r²SCAN+rVV10 gives chalcopyrite ZnSiP2 an energy to release solid Zn of 1.06 eV per Zn atom.